## intermediate in the gas-phase ligand-exchange reaction Rh(CH3)2Cl + Al(CH3)3 → Rh(CH3)3 + Al(CH3)2Cl, singlet, with both the old and the new bonds
ωB97X-D3(BJ) results
Rh-Cl distance (bond that the reaction breaks): 2.60 Å
Rh-Cl Mayer bond order (bond that the reaction breaks): 0.35
Al-C distance (bond that the reaction breaks): 2.31 Å
Al-C Mayer bond order (bond that the reaction breaks): 0.30
Rh-C distance (bond that the reaction forms): 2.05 Å
Rh-C Mayer bond order (bond that the reaction forms): 0.89

## Rh(CH3)2Cl + Al(CH3)3 → Rh(CH3)3 + Al(CH3)2Cl (gas-phase ligand exchange)
ωB97X-D3(BJ) results
Rh-Cl distance (reacting bond in the first reactant): 2.19 Å
Rh-Cl Mayer bond order (reacting bond in the first reactant): 1.00
Hirshfeld charge on the Rh in the first reactant: 0.41 e
Al-C distance (reacting bond in the second reactant): 1.96 Å
Al-C Mayer bond order (reacting bond in the second reactant): 1.05
Hirshfeld charge on the Al in the second reactant: 0.59 e

## transition state of the gas-phase ligand exchange RhCl3 + Si(CH3)3(N(CH3)2) → Rh(N(CH3)2)Cl2 + SiCl(CH3)3, singlet path
ωB97X-D3(BJ) results
Rh-Cl distance (breaking bond): 2.33 Å
Rh-Cl Mayer bond order (breaking bond): 0.63
Si-N distance (breaking bond): 2.08 Å
Si-N Mayer bond order (breaking bond): 0.52
Rh-N distance (forming bond): 1.93 Å
Rh-N Mayer bond order (forming bond): 0.82